Formula	Symmetry	Case	Theory	E_vac − E_VBM [eV]
HgPbS2(11-20) surface	R3m	4.1 Å thick film	LAK	5.4
NaCl-type sodium bromide(110) surface	-	8.5 Å thick film	PBE+D4	6.0
AlCl3 (aluminum trichloride)	-	neutral point defect Va_Al in a sheet, 32-atom supercell	HSE06@PBE	8.4
Ga2AsSb	P3m1	(11-20) surface, 6.3 Å film	r²SCAN	5.2